Simulation summary

According to GW (G0W0 from LDA), wurtzite ZnS in P63mc (+3% biaxial strain in the (11-20) plane) has a calculated smallest valence-to-conduction band gap at the same k-point of 3.038 eV. In experiments on unstrained ZnS (2H, P63mc), the band gap is 3.91 eV (2 K, gap at Gamma).
According to hybrid DFT (HSE06), tetragonal Cu2Se4TiZn in I-42m, #121 has a calculated smallest valence-to-conduction band gap at the same k-point of 1.603 eV.
At the HSE12s level, trigonal Al2Mg2Te5 in P-3m1, #164 shows a calculated smallest valence-to-conduction band gap at the same k-point of 1.546 eV.
According to DFT (PBEsol), monoclinic AlCuMgSe3 in Cm, #8 (in the unit cell of CuCdAlSe3) has a calculated smallest valence-to-conduction band gap at the same k-point of 0.614 eV.
At the PBE0-1/3 level, trigonal Cs2F6LiRh in P-3m1, #164 shows a calculated smallest valence-to-conduction band gap at the same k-point of 6.772 eV.
According to hybrid DFT (HSE06), monoclinic ordered Ca0.5Sr0.5O2 in C2/m, #12 (pressure: 12 GPa) has a calculated smallest valence-to-conduction band gap at the same k-point of 4.598 eV.
At the hybrid DFT (HSE06) level, tetragonal AgAsSr in I4_1md, #109 shows a calculated smallest valence-to-conduction band gap at the same k-point of 0.491 eV, a G_Hill of 24.23 GPa, an aggregate Young's modulus Y (VRH) of 63.13 GPa, a total energy with respect to the P-6m2 structure of 19.04 meV/atom, a Poisson's ratio (Hill) of 0.303 and a longitudinal wave velocity of the polycrystalline aggregate of 3.837 km/s.
According to HSE12, Rb2LiAlH6 in Fm-3m has a calculated smallest valence-to-conduction band gap at the same k-point of 4.141 eV and a direction-averaged hole mass mh (harmonic mean) of 0.649 m_0.
At the hybrid DFT (HSE06) level, tetragonal Au2CdSe4Si in I-42m, #121 shows a calculated smallest valence-to-conduction band gap at the same k-point of 0.455 eV and a direction-averaged hole mass mh (harmonic mean) of 0.148 m_0.
At the hybrid DFT (HSE06) level, KInS2 in Pna21 shows a calculated smallest valence-to-conduction band gap at the same k-point of 3.141 eV and a median energy of optical transitions of 6.945 eV.
At the r2SCAN+D3(BJ) level, rhombohedral COS in R3m, #160 shows a calculated smallest valence-to-conduction band gap at the same k-point of 5.251 eV.
According to hybrid DFT (HSE06), K2NiF4-type Ca2GeO4 ((100)-plane biaxial strain: +0.75%) has a calculated smallest valence-to-conduction band gap at the same k-point of 5.506 eV, a median energy of optical transitions of 11.56 eV, an E_strained − E_unstrained of 1.161 meV/atom and an average in-plane stress (tensile positive) of 2.389 GPa.
At the hybrid DFT (HSE06) level, monoclinic Mg2Nb2O7 in C2/m, #12 shows a calculated smallest valence-to-conduction band gap at the same k-point of 5.263 eV.
According to hybrid DFT (HSE06), monoclinic F5SrY in C2/c, #15 has a calculated smallest valence-to-conduction band gap at the same k-point of 9.456 eV.
According to DFT (r2SCAN), tetragonal O3SnZr in P4mm, #99 (uniaxial strain ∥ [110]: -0.5%) has a calculated smallest valence-to-conduction band gap at the same k-point of 2.425 eV.
At the DFT (r2SCAN) level, trigonal Pb2SrTe3 in P-3m1, #164 shows a calculated smallest valence-to-conduction band gap at the same k-point of 1.572 eV.